DFT results

When Mg₃Pt₄Ga (I4/mmm, No. 139) is calculated with DFT-r2SCAN, the spectral reflectance R(λ) at 450 nm is 54 %, the spectral reflectance R(λ) at 550 nm is 55 %, the spectral reflectance R(λ) at 633 nm is 59 % and the spectral reflectance R(λ) at 650 nm is 59 %.
We ran r²SCAN+SOC on Na2TlBiBr6 (R3) and found that its hole-band spin splitting is 17 meV, its valence-band spin-splitting coefficient α is 0.24 eV Å, its spin splitting Δ_CB is 110 meV and its conduction band spin splitting parameter α_c is 0.58 eV Å.
We ran r²SCAN+rVV10 on BaNiSb₂ (Fmm2, No. 42) and found that its occupation n_5p per Sb atom is 3.9 and its Sb 5p-band center vs. E_F (occupied states) is -2.64 eV.
When plutonium (P6₃/mmc, No. 194) is calculated with DFT-r2SCAN, the average partial charge on plutonium by Bader partitioning is 0.00 e.
When W₃BC (Cmcm, No. 63) is calculated with DFT-r2SCAN (remark: metallic, and in good metals electrons carry most of the heat), the bulk/shear modulus ratio is 2.03, the speed of longitudinal sound waves is 5.98 km/s, the transverse wave speed c_T is 3.26 km/s, the average acoustic velocity is 3.63 km/s, the θ_D is 478 K and the minimum lattice thermal conductivity is 1.4 W/m-K.
We ran DFT-r2SCAN on PdSnAs₂ (C2/m, No. 12) and found that its volume per atom is 20.8 Å³/atom.
When praseodymium dihydride (Fm3̄m, No. 225) is calculated with DFT-r2SCAN, the electronic DOS at the Fermi energy is 0.26 per eV per atom.
When ZrPd₅Au₆ (Immm, No. 71) is calculated with DFT-r2SCAN, the Zr 4d contribution to N(E_F) in states per eV per Zr atom is 0.72, the Pd 4d contribution to N(E_F) in states per eV per Pd atom is 0.32 and the Au 5d contribution to N(E_F) in states per eV per Au atom is 0.12.
When Pd₃Zn (P6₃/mmc, No. 194) is calculated with DFT-r2SCAN, the average interband dielectric loss factor ε″ over the 800–2500 nm band is 38.
We ran DFT-r2SCAN on Mn₄ZnSnC₂ (P6̄m2, No. 187) and found that its electric field gradient (EFG) V_zz at zinc nuclei is -5.87 ×10²¹ V/m², its electric field gradient asymmetry η at the zinc nucleus is 0.00, its Zn quadrupolar coupling constant C_Q (absolute value) is 17.3 MHz, its frequency of the uppermost Zn NQR line is 5.20 MHz, its electric field gradient (EFG) V_zz at tin nuclei is -15.5 ×10²¹ V/m² and its electric field gradient asymmetry η at the tin nucleus is 0.00.
We ran DFT-HSE06 on BaSn₂Sb₂ (R3̄m, No. 166) and found that its calculated direct gap E_g^dir is 0.09 eV and its calculated E_g^SOC is 0.00 eV.
We ran DFT-r2SCAN on Sc6Co2Pt (Immm) and found that its maximum spin moment within an atomic sphere is 0.81 μ_B.
When iridium-193 Mössbauer spectra of LaIr₂Zn₉ (I4₁/amd, No. 141) is calculated with DFT-r2SCAN, the isomeric shift of iridium referred to Ir metal is -0.01 mm/s.
When Pd₅Cu₂Si (Pbam, No. 55) is calculated with DFT-r2SCAN, the Im ε_inter at ħω = 3 eV is 10 and the Im ε_inter at ħω = 5 eV is 5.6.
We ran DFT-r2SCAN on Pd9Ag2Sn (P4/mmm) and found that its unscreened Drude plasma energy is 4.06 eV, its smallest principal Drude plasma energy ħω_p is 3.84 eV, its plasmonic quality factor −ε_1/ε_2 at 633 nm is 0.66, its opaque-surface solar absorptance α_sol is 31 %, its visible transmittance T_vis at a film thickness of 10 nm is 27 % and its energy width ΔE of the hyperbolic window is 0.00 eV.
When TlFePaO₅ (P1̄, No. 2) is calculated with DFT-HSE06, the highest Fe on-site moment magnitude within atom-centered spheres is 3.78 μ_B, the highest Tl on-site moment magnitude within atom-centered spheres is 0.17 μ_B and the highest O on-site moment magnitude within atom-centered spheres is 0.14 μ_B.